Simulation summary

crystal, case, functional, remark, result
crystalline PdRu on amorphous ZrO2, -, r2SCAN, a learned potential made the glass, work function of the parted electrode 5.040 eV; unrelaxed work of separation 1.453 J/m²
trigonal CaMg2N2(0001) grown on hexagonal CaAgAs(0001), -, r2SCAN+rVV10, -, work of separation 0.72 J/m²; shortest distance across 2.43 Å; interface dipole -0.30 eV
CuTe on CdTe(001), -, r2SCAN with HSE06 band edges, this method failed its lab check, electron barrier 0.63 eV; hole barrier 0.61 eV
cubic Mo3Ga(111) grown on trigonal HfS2(0001), -, r2SCAN+rVV10, this method failed a lab check: work of separation, work of separation 1.75 J/m²
Sr0.5Ca0.5ZrO3/PbSnO3 on PbHfO3(001), -, a dielectric-dependent hybrid + SOC, -, hole barrier from the first layer into the second -0.977 eV; calculated first layer's gap 5.963 eV; calculated second layer's gap 3.027 eV
Zr3Ir/AlGaN2(10-10) stack, -, r2SCAN with HSE06 band edges, this method failed its lab check, electron barrier 1.30 eV; hole barrier 2.88 eV
"CoSi2/Si(001) stack, with Ge segregated at the interface", -, r2SCAN with HSE06 band edges, this method failed its lab check, electron barrier 0.61 eV; hole barrier 0.51 eV
"Mo in place of Co at the interface of CoSi2(001) on Si(001), sevenfold", 1.69×10¹⁴ per cm², r2SCAN, another sort of site lies lower; a lone dopant may differ; an idealized interface; this method failed its lab check, shift of the electron barrier (doped less clean) -0.09 eV